Compound & Symmetry & Case & Method & Remark & Energy of formation [eV/atom] \\
\hline
CoRh & P4/mmm & 1 + 1 superlattice & GGA-PBEsol & doubtful: it includes the strain energy of another functional's geometry & 0.10 \\